tetragonal CoBe12 in I4/mmm, #139 | DFT-PBE | elastic stiffness c33 312.7 GPa | elastic stiffness c44 69.13 GPa
Cd3Mg3S5Te in P3m1, +6.75% shear strain between [0001] and [1-100] | DFT-PBEsol | E(ε) − E(0) 4.816 meV per atom | shear stress 0.902 GPa